Calculated properties

LiCoSnO4 in Imma by PBE+U → formation energy from the elements -1.89 eV per atom
Ag2ClBr in Amm2, No. 38 by PET-MAD-S 1.6 (machine-learned potential) → formation energy from the elements -0.56 eV per atom
CuSnO2 in P4mm by LDA (remark: doubtful: it includes the strain energy of another functional's geometry) → formation energy from the elements -1.00 eV per atom
Ga4In4P5As3 in Cm, No. 8 by PBE+D3(BJ) → formation energy from the elements -0.25 eV per atom
Ga2In2As3Sb in Cm, No. 8 by SCAN (remark: doubtful: it includes the strain energy of another functional's geometry) → formation energy from the elements -0.25 eV per atom
V2Ta2CN3 in P3m1, No. 156 by PBE → formation energy from the elements -0.88 eV per atom
SnZrCa2O6 in I4/m, No. 87 by SevenNet-0 (machine-learned potential) → formation energy from the elements -2.74 eV per atom
NiCrMgO4 in Pmmn, No. 59 by PBE+U → formation energy from the elements -2.03 eV per atom
HgIn2Te4 in Ama2 by PET-OMat-S (machine-learned potential) → formation energy from the elements -0.30 eV per atom
Ag3Na3P2 in Pmmm, No. 47 by PBEsol → formation energy from the elements 0.07 eV per atom
TaSiC2 in P6_3mc, No. 186 by PBEsol → formation energy from the elements 0.10 eV per atom
PbCaSe2 in P4/mmm, No. 123 by revPBE → formation energy from the elements -1.24 eV per atom
Ca2HfZrO6 in Fm-3m by PBEsol → formation energy from the elements -3.23 eV per atom
α-tungsten trioxide in P4/nmm, No. 129 by r2SCAN (remark: doubtful: it includes the strain energy of another functional's geometry) → formation energy from the elements -2.26 eV per atom [expt.: WO3 (P21/c): formation enthalpy = -201.45 kcal/mol (298 K, yellow form)]
NiRu2 in P-3m1, No. 164 by LDA → formation energy from the elements 0.16 eV per atom
GeSc2S4 in I-4m2 by PBE → formation energy from the elements -1.34 eV per atom
Al3BN4 in P-43m, No. 215 by r2SCAN+D3(BJ) → formation energy from the elements -1.33 eV per atom
ZrSnS2Se2 in P-3m1, No. 164 by optB88-vdW (remark: doubtful: it includes the strain energy of another functional's geometry) → formation energy from the elements -1.01 eV per atom
gold dioxide in Cmcm, No. 63 by PBE+D3(BJ) → formation energy from the elements 0.24 eV per atom
ZnCu3SSe3 in Pm, No. 6 by PBE → formation energy from the elements -0.25 eV per atom
TiBaGe in P4/nmm, No. 129 by LDA (remark: doubtful: it includes the strain energy of another functional's geometry) → formation energy from the elements -0.42 eV per atom
Zr3HfS8 in I-42m, No. 121 by AM05 (remark: doubtful: it includes the strain energy of another functional's geometry) → formation energy from the elements -1.39 eV per atom
FePtSi4 in R-3m by r2SCAN → formation energy from the elements -0.32 eV per atom
CoFeNi6 in Fm-3m by PBEsol → formation energy from the elements -0.03 eV per atom
SC16 gallium arsenide by PBE+D3 (remark: doubtful: it includes the strain energy of another functional's geometry) → formation energy from the elements -0.24 eV per atom [expt.: GaAs (F-43m): formation enthalpy = -71 kJ/mol (298 K)]
orthorhombic calcium fluoride by PBE+D3(BJ) (remark: doubtful: it includes the strain energy of another functional's geometry) → formation energy from the elements -3.96 eV per atom [expt.: CaF2 (Fm-3m): formation enthalpy = -1219.6 kJ/mol]
Al2Ni2CoTa in Amm2, No. 38 by AM05 → formation energy from the elements -0.44 eV per atom
2H-barium manganite in P6_3/mmc, No. 194 by rSCAN (remark: not the ground state; doubtful: it includes the strain energy of another functional's geometry) → formation energy from the elements -2.58 eV per atom
Bi2GaTl in P4/mmm, No. 123 by PBEsol (remark: doubtful: it includes the strain energy of another functional's geometry) → formation energy from the elements 0.08 eV per atom
Ba3SeTe2 in P3m1, No. 156, P3m1 order with 12% unlike pairs by PBEsol → formation energy from the elements -1.81 eV per atom
SiGe in Imm2 by r2SCAN → formation energy from the elements 0.01 eV per atom
InAl5Ag6O12 in P-31m, No. 162 by PBEsol → formation energy from the elements -1.88 eV per atom